orthorhombic PaI₅Br (#44); HSE06; calculated bandgap energy: 0.00 eV
monoclinic LiCaUN₃ (#11); HSE06; calculated bandgap energy: 2.69 eV
hexagonal Pd₃Au₃Ga₂ (#189); r²SCAN; calculated bandgap energy: 0.00 eV
Ho2O2(SO4) (C2/c); GW (G0W0@r2SCAN) (remark: 4f levels left out); calculated bandgap energy: 8.23 eV
rhombohedral Mg₂Pd₄SnBi (#166); r²SCAN; calculated bandgap energy: 0.00 eV
monoclinic C₆H₅Cl₂N (#14); HSE06; calculated bandgap energy: 4.46 eV
orthorhombic YNiCu₂ (#63); r²SCAN; calculated bandgap energy: 0.00 eV
tetragonal ordered Cs₂Te₀.₈Se₀.₂ (#87); HSE06; calculated bandgap energy: 2.64 eV